DFT results

| compound | system | method | remark | lower limit of log10 of the uptake rate on oxidized Mo over that on Si3N4 at 150 °C | upper bound of the log10 uptake-rate ratio of oxidised Mo to Si3N4 at 150 °C |
|---|---|---|---|---|---|
| amorphous MoO3 with 4.1 OH per nm² (a model of molybdenum's native oxide) versus amorphous Si3N4 with 4.3 NH2 and 4.3 NH per nm² | initial uptake of tris(acetylacetonato)ruthenium with no inhibitor, precursor partial pressure 10 Pa | transition-state theory on rev-vdW-DF2//r2SCAN+rVV10 (no better than guessing on published processes) | this method missed its lab check on sticking probabilities; first steps on ideal surfaces, not a film's selectivity; one patch of a glass that a learned potential made; the limits are for a further step that takes 1 s or no time; the slab has a lower form; this approach missed its lab check on selectivity; uptake on oxidised Mo is rough | 12.3 | 16.0 |